DFT results

LDA gives AlInO₃ in R3 (+1.5% biaxial strain in the (0001) plane) an average electron effective mass of 0.27 m_0.
PBEsol gives InBP₂ in P3̄m1 an electronic DOS in a window of about ±0.2 eV centered on the Fermi energy of 0.342 states/eV per atom.
r2SCAN gives cubic calcium titanium oxide a ΔEf of -3.38 eV atom⁻¹. When CaTiO3 (Pnma) is measured, the formation enthalpy is -1660.6 kJ/mol (298 K).
rigid-ion Morse (force field) gives cubic strontium zirconium oxide in Pm3̄m a lowest zone-center optical phonon frequency (negative if imaginary) of 93.06 cm^-1.
PBEsol predicts that ordered Ga₁.₅Al₀.₅O₃ in Cm (-1% uniaxial strain along [010]) has a unit-cell edge length a of 12.21 Å, a unit-cell parameter b of 2.976 Å, a c-axis lattice parameter of 5.773 Å, a density of 5.416 g cm⁻³, an average nearest-neighbor distance of 1.856 Å and a shortest Al nearest-neighbour distance of 1.873 Å.
PET-OMat-S (machine-learned potential) predicts that 8H-zinc(II) sulfide in P6₃mc has a ΔEf of -0.82 eV atom⁻¹. As measured, ZnS (phase not stated) has a formation enthalpy of -48.5 kcal/mol, or -1.05 eV/atom (298 K).
PBE predicts that chalcopyrite CdSiAs2 in I-42d (+1.5% biaxial strain in the (001) plane) (remark: doubtful: the gap is so narrow that the bands may be inverted) has a direction-averaged hole mass mh (harmonic mean) of 0.055 m_0.
PBEsol predicts that NbTa₂Hf₂C₅ in R3̄m has a unit-cell edge length a of 3.186 Å, a c-axis lattice parameter of 39.02 Å, a density of 12.66 g cm⁻³, an average nearest-neighbor distance of 2.242 Å, a shortest Hf nearest-neighbour distance of 2.274 Å and a maximum first-shell bond length around hafnium of 2.296 Å.
PET-OMat-S (machine-learned potential) gives Sr3Mg3N4 in P2/m a cell volume per atom of 18.7 Å^3/atom.
PBEsol predicts that BaSrSnTiO6 in Pmmm has a ΔEf of -2.77 eV atom⁻¹.
PBEsol predicts that bismuth scandate in R3m (on the lattice of BiRuO3) has a calculated lowest direct band-gap energy E_dir of 3.044 eV.
PBEsol gives Ga₂BP₃ in P3m1 a ΔEf of -0.19 eV atom⁻¹.